Relaxed structures from a DFT study of these cases:
- bis(cyclopentadienyl)dihydridomolybdenum adsorbed on a full inhibitor layer of butanethiol (bound by BuSH → C4H9S* + ½ H2; 6.1 per nm²) on bare W(110)
- the reaction MoCp2H2 → C10H11Mo* + H* (by C-H scission; MoCp2H2 = bis(cyclopentadienyl)dihydridomolybdenum) at a full inhibitor layer of butanethiol (bound by BuSH → C4H9S* + ½ H2; 6.1 per nm²) on bare W(110)
- the reaction [C4H9S]* + MoCp2H2 → H* + [C4H9S]MoH(C5H5)2 (MoCp2H2 = bis(cyclopentadienyl)dihydridomolybdenum) at a full inhibitor layer of butanethiol (bound by BuSH → C4H9S* + ½ H2; 6.1 per nm²) on bare W(110)
- the reaction MoCp2H2 → MoH(C5H5)2* + H* (MoCp2H2 = bis(cyclopentadienyl)dihydridomolybdenum) at a full inhibitor layer of butanethiol (bound by BuSH → C4H9S* + ½ H2; 6.1 per nm²) on bare W(110)
- bis(cyclopentadienyl)dihydridomolybdenum adsorbed on a full inhibitor layer of butanethiol (bound by BuSH → C4H9S* + ½ H2; 6.1 per nm²), less one molecule per cell, on bare W(110)
- the reaction MoCp2H2 → C10H11Mo* + H* (by C-H scission; MoCp2H2 = bis(cyclopentadienyl)dihydridomolybdenum) at a full inhibitor layer of butanethiol (bound by BuSH → C4H9S* + ½ H2; 6.1 per nm²), less one molecule per cell, on bare W(110)
- the reaction MoCp2H2 → MoH(C5H5)2* + H* (MoCp2H2 = bis(cyclopentadienyl)dihydridomolybdenum) at a full inhibitor layer of butanethiol (bound by BuSH → C4H9S* + ½ H2; 6.1 per nm²), less one molecule per cell, on bare W(110)
- the reaction [C4H9S]* + MoCp2H2 → H* + [C4H9S]MoH(C5H5)2 (MoCp2H2 = bis(cyclopentadienyl)dihydridomolybdenum) at a full inhibitor layer of butanethiol (bound by BuSH → C4H9S* + ½ H2; 6.1 per nm²), less one molecule per cell, on bare W(110)

They can include metastable forms and reference structures, such as a clean host or a free molecule. Learned potentials proposed many of the starting structures, and made any amorphous part.

A slab (C42H84MoS8W84), relaxed in r2SCAN+rVV10 with the first 42 atoms held:
219
Lattice="12.9382 0 0 -5.9863 11.47 0 0 0 32.5" pbc="T T F"
W 3.862 0.273 6
W 11.586 0.819 6
W 6.373 1.365 6
W 1.159 1.912 6
W 8.883 2.458 6
W 3.669 3.004 6
W -1.545 3.55 6
W 6.179 4.096 6
W 0.965 4.643 6
W 8.69 5.189 6
W 3.476 5.735 6
W -1.738 6.281 6
W 5.986 6.827 6
W 0.772 7.374 6
W 8.497 7.92 6
W 3.283 8.466 6
W -1.931 9.012 6
W 5.793 9.558 6
W 0.579 10.104 6
W -4.635 10.651 6
W 3.09 11.197 6
W 0 0 8.235
W 7.724 0.546 8.235
W 2.51 1.092 8.235
W 10.235 1.639 8.235
W 5.021 2.185 8.235
W -0.193 2.731 8.235
W 7.531 3.277 8.235
W 2.317 3.823 8.235
W 10.042 4.37 8.235
W 4.828 4.916 8.235
W -0.386 5.462 8.235
W 7.338 6.008 8.235
W 2.124 6.554 8.235
W -3.09 7.101 8.235
W 4.635 7.647 8.235
W -0.579 8.193 8.235
W 7.145 8.739 8.235
W 1.931 9.285 8.235
W -3.283 9.832 8.235
W 4.441 10.378 8.235
W -0.772 10.924 8.235
W 8.856 2.47 10.438
W -4.611 10.637 10.435
W 3.873 0.269 10.461
W 11.579 0.816 10.453
W 6.379 1.362 10.46
W 1.165 1.907 10.503
W 3.68 3.005 10.459
W -1.542 3.547 10.473
W 6.17 4.101 10.461
W 0.951 4.628 10.492
W 8.69 5.188 10.461
W 3.479 5.747 10.506
W -1.742 6.285 10.456
W 5.986 6.833 10.474
W 0.772 7.367 10.47
W 8.493 7.92 10.46
W 3.278 8.473 10.498
W -1.912 9.003 10.463
W 5.793 9.547 10.51
W 0.582 10.103 10.486
W 3.096 11.193 10.46
W 2.553 1.089 12.626
W 10.167 1.641 12.569
W 5.026 2.195 12.628
W 4.823 4.929 12.626
W 7.317 6.014 12.626
W 2.106 6.563 12.632
W 7.192 8.718 12.62
W -3.259 9.826 12.621
W 7.723 0.57 12.654
W -0.252 2.637 12.685
W 7.549 3.294 12.669
W 10.021 4.404 12.653
W -0.4 5.429 12.65
W -3.079 7.094 12.654
W -0.584 8.198 12.68
W 1.928 9.269 12.663
W 4.508 10.402 12.697
W -0.756 10.929 12.682
W -5.883 11.395 12.706
W 2.301 3.774 12.758
W 4.547 7.715 12.959
H 4.612 9.217 14.069
S 11.414 0.624 14.331
S 0.522 4.046 14.421
S 4.149 3.499 14.51
S 6.363 7.21 14.529
S -4.13 11.106 14.524
C 3.064 7.652 14.571
S 8.943 3.53 14.708
S -1.798 7.337 14.688
S 0.578 11.344 14.694
H 2.658 5.512 15.114
C 2.322 6.533 15.142
C 2.361 8.816 15.129
H 2.722 9.836 15.094
H 7.609 9.126 15.481
H 2.482 1.702 15.703
H 3.707 0.428 15.817
H 7.728 5.35 15.792
C 1.125 6.972 15.813
C 1.144 8.389 15.777
C 6.809 8.473 15.836
C 2.642 0.644 15.919
H 5.427 1.647 15.937
H 7.19 1.825 15.95
H 5.975 4.094 15.921
H 4.786 5.422 15.905
H 5.879 9.04 15.913
H -1.71 9.48 15.866
C 4.916 4.344 16.009
C 8.638 4.806 16.036
H 9.476 5.506 15.993
H -3.307 8.726 15.978
C 6.368 1.114 16.054
H 0.29 6.358 16.093
C -2.235 8.538 16.052
H 0.366 9.062 16.088
C 11.569 0.524 16.176
H 9.52 1.131 16.326
C 0.51 3.824 16.256
H -1.309 4.954 16.28
H 12.154 1.404 16.447
H 6.187 11.104 16.351
H 0.864 2.81 16.456
H -1.532 3.26 16.582
H 1.251 4.529 16.64
C -0.873 4.101 16.813
H 3.844 10.941 16.828
C 10.223 0.492 16.874
H 4.36 7.7 16.926
H 8.158 7.396 17.129
C 7.141 7.799 17.15
Mo 2.677 7.69 17.173
C 2.084 0.204 17.256
H 1.009 0.398 17.292
H 4.337 2.727 17.288
C 4.29 3.817 17.28
H 3.227 4.08 17.298
H 6.461 6.952 17.292
H -3.779 10.592 17.336
H 1.342 11.151 17.318
C 6.444 0.327 17.355
H 7.671 3.435 17.364
C 8.552 4.085 17.37
H 3.012 6.079 17.393
H -2.354 6.919 17.448
H -0.798 7.708 17.431
C -1.873 7.902 17.386
H -0.405 11.116 17.404
H 9.408 3.411 17.464
H 5.949 9.184 18.214
H 7.63 9.622 18.199
C 10.318 0.993 18.32
H 10.63 2.041 18.294
C -0.85 4.396 18.316
C 6.955 8.77 18.307
H 3.833 0.72 18.388
C 2.752 0.881 18.448
H 2.601 1.961 18.379
H 6.018 4.111 18.518
C 4.961 4.381 18.528
H -0.567 5.443 18.454
H 4.919 5.473 18.476
H 7.603 5.616 18.546
H -3.373 8.904 18.53
H 0.532 9.271 18.454
H -1.834 9.728 18.533
C 6.485 1.194 18.607
H 7.412 1.772 18.607
H 5.682 1.928 18.553
C 8.497 4.996 18.592
H 9.343 5.691 18.563
C -2.296 8.734 18.591
H 2.992 10.331 18.638
H -1.867 4.313 18.706
C 1.428 8.737 18.723
H 12.27 0.165 18.8
H 9.316 1 18.762
C 2.734 9.305 18.823
H -0.096 2.451 18.945
H 1.132 3.711 18.882
C 0.087 3.512 19.13
C 1.513 7.361 19.09
C 11.271 0.234 19.233
H 0.702 6.657 19.167
C 3.609 8.286 19.27
C 2.869 7.099 19.434
H 4.663 8.387 19.447
H 4.946 10.686 19.426
C 7.146 8.14 19.681
C 2.237 0.387 19.795
C 4.326 3.885 19.823
H 3.249 4.076 19.838
H 3.259 6.157 19.775
H 6.475 7.288 19.824
H 8.164 7.768 19.813
C 6.367 0.419 19.913
H 1.175 0.606 19.918
H 4.455 2.808 19.949
C 8.511 4.233 19.912
C -1.965 8.09 19.931
H -3.62 10.778 19.901
H -0.542 11.3 19.943
H 7.629 3.595 20.01
H 9.389 3.585 19.994
H -2.371 7.076 19.99
H -0.888 8.026 20.092
H 1.213 11.198 20.054
H 11.362 0.738 20.198
H -0.036 3.688 20.201
H 6.951 8.862 20.479
H 2.77 0.87 20.618
H 4.766 4.373 20.697
H 6.352 1.098 20.77
H 8.52 4.916 20.764
H -2.387 8.663 20.76

A slab (C42H84MoS8W84), relaxed in r2SCAN+rVV10 with the first 42 atoms held:
219
Lattice="12.9382 0 0 -5.9863 11.47 0 0 0 32.5" pbc="T T F"
W 3.862 0.273 6
W 11.586 0.819 6
W 6.373 1.365 6
W 1.159 1.912 6
W 8.883 2.458 6
W 3.669 3.004 6
W -1.545 3.55 6
W 6.179 4.096 6
W 0.965 4.643 6
W 8.69 5.189 6
W 3.476 5.735 6
W -1.738 6.281 6
W 5.986 6.827 6
W 0.772 7.374 6
W 8.497 7.92 6
W 3.283 8.466 6
W -1.931 9.012 6
W 5.793 9.558 6
W 0.579 10.104 6
W -4.635 10.651 6
W 3.09 11.197 6
W 0 0 8.235
W 7.724 0.546 8.235
W 2.51 1.092 8.235
W 10.235 1.639 8.235
W 5.021 2.185 8.235
W -0.193 2.731 8.235
W 7.531 3.277 8.235
W 2.317 3.823 8.235
W 10.042 4.37 8.235
W 4.828 4.916 8.235
W -0.386 5.462 8.235
W 7.338 6.008 8.235
W 2.124 6.554 8.235
W -3.09 7.101 8.235
W 4.635 7.647 8.235
W -0.579 8.193 8.235
W 7.145 8.739 8.235
W 1.931 9.285 8.235
W -3.283 9.832 8.235
W 4.441 10.378 8.235
W -0.772 10.924 8.235
W 3.701 2.984 10.449
W 0.979 4.633 10.445
W 8.477 7.927 10.447
W 3.86 0.265 10.461
W 11.591 0.808 10.478
W 6.377 1.382 10.487
W 1.162 1.896 10.469
W 8.898 2.459 10.478
W -1.543 3.562 10.498
W 6.175 4.117 10.464
W 8.687 5.187 10.466
W 3.478 5.726 10.481
W -1.747 6.28 10.459
W 5.991 6.839 10.471
W 0.756 7.355 10.493
W 3.291 8.466 10.455
W -1.924 8.992 10.463
W 5.788 9.586 10.473
W 0.578 10.106 10.478
W -4.635 10.644 10.474
W 3.087 11.2 10.471
W 2.536 1.069 12.634
W -0.216 2.655 12.61
W 2.312 3.747 12.629
W 2.147 6.578 12.65
W -3.104 7.115 12.601
W 4.619 7.704 12.638
W 1.894 9.334 12.648
W -3.308 9.805 12.649
W -0.782 10.889 12.598
W 7.739 0.648 12.691
W 10.189 1.683 12.703
W 5.017 2.178 12.692
W 7.461 3.358 12.716
W 10.07 4.379 12.673
W 4.769 4.953 12.654
W 7.329 6.033 12.675
W -0.606 8.088 12.74
W 7.137 8.723 12.667
W 4.379 10.356 12.688
W -0.262 5.417 12.774
W 6.909 11.452 12.755
H 3.976 3.588 13.716
H 7.225 4.476 14.144
S 0.81 3.954 14.434
S -1.691 6.448 14.444
S 0.266 9.513 14.448
H 1.855 11.244 14.4
S 3.689 6.449 14.538
S -4.025 11.125 14.583
S 9.664 3.064 14.711
S 7.025 7.397 14.709
S 5.361 11.394 14.667
H 5.15 0.845 14.766
C 7.396 0.676 15.012
Mo 7.285 2.845 15.325
C 6.033 1.032 15.377
H 5.695 5.019 15.5
H -4.056 8.552 15.786
H -1.384 3.877 15.917
H 9.001 6.796 15.949
H 3.632 8.455 15.859
H 5.713 9.346 15.922
H 3.295 1.092 16.039
H 11.434 2.113 15.998
H 2.292 4.904 15.967
H -0.14 7.232 16.042
C 8.321 7.644 16.025
H 2.016 9.881 16.007
H -2.098 10.888 15.987
C 3 0.044 16.106
C 10.884 3.049 16.139
C 1.323 4.441 16.143
C -1.212 7.086 16.145
C 3.953 7.442 16.105
H 1.389 8.249 16.145
C 1.102 9.299 16.122
H 9.239 0.785 16.238
C 8.177 0.95 16.194
H 5.038 7.432 16.208
H -1.706 8.058 16.178
C 5.807 10.397 16.176
H 6.864 10.627 16.316
C 6.014 4.542 16.414
H 8.164 5.131 16.523
H 0.63 5.22 16.454
C 6.022 1.489 16.721
H 2.232 2.655 16.916
C 7.341 4.58 16.956
H 0.497 2.718 17.15
H -0.074 10.752 17.143
C 7.337 1.406 17.227
C 1.405 3.327 17.166
H 5.161 1.825 17.27
H 4.093 3.931 17.333
H -1.056 5.276 17.308
C 3.31 6.866 17.348
H 2.22 6.98 17.343
C 0.317 9.755 17.327
H -4.173 10.207 17.332
H 3.987 10.357 17.327
H 10.819 0.419 17.377
H 3.516 5.799 17.375
H -2.603 6.073 17.425
C -1.532 6.254 17.367
H 6.807 6.966 17.383
C 7.607 7.712 17.371
C 4.985 10.805 17.387
C -3.718 11.202 17.397
H 1.444 0.44 17.541
C 10.249 3.152 17.507
C 5.137 4.173 17.464
H 7.126 8.685 17.455
H -0.545 9.114 17.482
H 9.42 2.455 17.578
H 9.805 4.137 17.638
H 7.636 1.703 18.219
C 7.222 4.264 18.346
H 2.052 10.414 18.396
H -1.981 10.51 18.432
H 8.913 6.475 18.523
H 11.654 1.893 18.558
C 1.613 3.931 18.556
C 5.879 4.027 18.644
H 2.531 4.519 18.562
C -1.051 6.967 18.635
H 0.029 7.135 18.555
H 4.978 7.319 18.599
C 3.896 7.477 18.615
C 8.478 7.473 18.596
H -3.624 8.181 18.61
H 3.738 8.556 18.603
C 1.176 9.786 18.587
C -2.782 11.232 18.602
H 3.698 0.739 18.659
C 11.185 2.876 18.678
H -0.935 3.596 18.686
H 0.813 4.655 18.748
H -1.509 7.958 18.677
H 5.843 9.367 18.733
C 5.636 10.435 18.718
H 1.56 8.783 18.795
H 6.609 10.936 18.788
H 8.039 4.206 19.052
H 2.546 2.264 19.565
H 5.493 3.705 19.604
H 0.064 11.323 19.64
H 0.788 2.274 19.694
C 1.676 2.911 19.679
C 0.44 10.311 19.812
C -1.357 6.252 19.943
H 6.901 6.795 19.906
H 2.237 6.928 19.92
C 3.331 6.883 19.898
C 7.702 7.54 19.906
H -3.898 9.914 19.91
H 3.84 10.239 19.924
C 4.787 10.785 19.932
C -3.469 10.917 19.923
H 10.538 0.378 19.961
H 9.595 2.248 20.019
C 10.443 2.938 20.008
H -0.869 5.279 20.005
H 3.621 5.835 20.001
H 1.706 0.147 20.132
H -2.43 6.099 20.065
H 7.25 8.52 20.067
H -0.417 9.68 20.064
H 10.046 3.938 20.188
H 1.753 3.401 20.652
H 1.098 10.34 20.684
H 11.094 2.684 20.847
H -1.01 6.848 20.79
H 8.351 7.333 20.761
H 3.703 7.417 20.776
H -2.764 10.968 20.756
H 5.304 10.533 20.861

A slab (C28H64S7W84), relaxed in r2SCAN+rVV10 with the first 42 atoms held:
183
Lattice="12.9382 0 0 -5.9863 11.47 0 0 0 32.5" pbc="T T F"
W 3.862 0.273 6
W 11.586 0.819 6
W 6.373 1.365 6
W 1.159 1.912 6
W 8.883 2.458 6
W 3.669 3.004 6
W -1.545 3.55 6
W 6.179 4.096 6
W 0.965 4.643 6
W 8.69 5.189 6
W 3.476 5.735 6
W -1.738 6.281 6
W 5.986 6.827 6
W 0.772 7.374 6
W 8.497 7.92 6
W 3.283 8.466 6
W -1.931 9.012 6
W 5.793 9.558 6
W 0.579 10.104 6
W -4.635 10.651 6
W 3.09 11.197 6
W 0 0 8.235
W 7.724 0.546 8.235
W 2.51 1.092 8.235
W 10.235 1.639 8.235
W 5.021 2.185 8.235
W -0.193 2.731 8.235
W 7.531 3.277 8.235
W 2.317 3.823 8.235
W 10.042 4.37 8.235
W 4.828 4.916 8.235
W -0.386 5.462 8.235
W 7.338 6.008 8.235
W 2.124 6.554 8.235
W -3.09 7.101 8.235
W 4.635 7.647 8.235
W -0.579 8.193 8.235
W 7.145 8.739 8.235
W 1.931 9.285 8.235
W -3.283 9.832 8.235
W 4.441 10.378 8.235
W -0.772 10.924 8.235
W 3.696 2.991 10.444
W 3.851 0.261 10.465
W 11.588 0.826 10.473
W 6.372 1.362 10.465
W 1.157 1.913 10.471
W 8.878 2.47 10.455
W -1.546 3.568 10.5
W 6.191 4.11 10.473
W 0.971 4.634 10.457
W 8.702 5.189 10.477
W 3.48 5.72 10.481
W -1.743 6.295 10.464
W 5.992 6.826 10.485
W 0.758 7.363 10.479
W 8.48 7.923 10.466
W 3.281 8.452 10.47
W -1.93 9.011 10.466
W 5.793 9.572 10.462
W 0.575 10.096 10.48
W -4.62 10.647 10.46
W 3.085 11.2 10.478
W 7.722 0.586 12.612
W 5.008 2.216 12.591
W 7.506 3.273 12.638
W 2.314 3.76 12.616
W 10.015 4.327 12.646
W -3.064 7.131 12.609
W 4.634 7.679 12.639
W 6.934 11.465 12.629
W 2.517 1.092 12.686
W 10.213 1.646 12.684
W -0.232 2.698 12.67
W 4.796 4.904 12.686
W 7.332 6.017 12.736
W 2.128 6.604 12.665
W -0.546 8.231 12.679
W 7.153 8.734 12.676
W 1.935 9.291 12.696
W -3.282 9.845 12.685
W 4.422 10.331 12.652
W -0.772 10.921 12.655
W -0.365 5.467 12.763
H 8.29 4.597 13.771
S 11.353 0.235 14.437
S 0.784 4.056 14.402
S -1.493 6.824 14.419
S 3.666 6.333 14.5
S 0.85 10.626 14.511
S 6.936 7.398 14.731
S -3.736 11.148 14.732
H 6.371 2.006 15.145
H 4.516 0.229 15.362
H 8.56 0.606 15.4
H -3.824 8.056 15.578
C 7.575 0.35 15.798
C 3.615 0.022 15.939
H 4.503 8.155 15.878
H 2.465 4.275 16.022
C 8.271 7.51 16.004
H 6.098 10.133 16.041
C 6.769 1.597 16.087
H 8.489 2.884 16.105
H -1.377 4.369 16.081
H 6.476 4.366 16.071
C 3.771 7.368 16.064
H 2.772 7.809 16.14
H 1.379 1.956 16.217
C 1.396 4.094 16.154
C -1.31 6.52 16.243
H 8.563 6.473 16.186
C 5.74 11.156 16.176
H -1.862 9.46 16.335
H -0.241 6.649 16.433
H 12.572 0.312 16.471
H 3.331 0.941 16.462
H 10.029 5.109 16.468
H 0.946 4.957 16.646
H 5.905 1.373 16.717
C -1.836 5.167 16.676
H -1.852 7.333 16.73
H 1.727 11.199 16.687
C 7.63 2.667 16.755
C 1.136 2.794 16.881
C -2.183 10.34 16.906
H 3.844 10.49 16.911
H 10.075 0.755 17.036
C 6.837 3.941 17.012
H 0.072 2.704 17.123
H 5.148 6.108 17.101
C 4.589 11.257 17.147
H 7.778 9.247 17.17
H 3.471 5.654 17.333
C 4.144 6.516 17.257
C 7.745 8.157 17.276
H 6.689 7.895 17.415
H -3.146 10.087 17.366
H 7.443 4.702 17.514
H -0.182 10.787 17.545
H 5.967 3.741 17.645
H 8.039 2.273 17.693
H 3.04 2.752 17.873
C -1.164 10.644 18.003
H 10.927 2.793 18.06
C 1.98 2.71 18.152
C -1.593 4.923 18.166
H 1.807 0.557 18.329
H -0.514 4.859 18.353
H -3.347 7.895 18.361
H 4.563 0.126 18.481
C 8.52 7.732 18.519
H 4.744 8.175 18.491
H 9.568 3.768 18.602
C 4.099 7.293 18.569
H -0.826 8.587 18.612
C 5.05 11.103 18.593
C 10.653 3.661 18.666
H -1.948 5.786 18.738
H 8.395 6.651 18.663
H 3.085 7.673 18.735
H 5.627 10.179 18.703
H 11.728 0.448 18.831
H 1.797 3.595 18.776
C 1.701 1.448 18.956
C -1.074 9.553 19.062
H 0.682 1.454 19.35
H 3.197 10.29 19.37
H 9.301 0.577 19.481
H 5.551 6.058 19.6
H -2.023 9.439 19.593
C 3.883 11.117 19.571
H 10.911 3.444 19.704
C 4.536 6.435 19.749
H -4.698 9.555 19.659
H 2.385 1.349 19.801
C 8.067 8.48 19.765
H -0.304 9.781 19.802
H 3.88 5.567 19.862
H 6.996 8.337 19.938
H 4.222 11.029 20.605
H 4.518 6.994 20.686
H 8.596 8.141 20.658
